Calculated properties

According to DFT-r2SCAN, Ta<sub>3</sub>W<sub>3</sub>N<sub>4</sub> (No. 99) (-1% strain applied along the [110] axis) has a mean lateral strain ε<sub>lat</sub> of 0.243 %.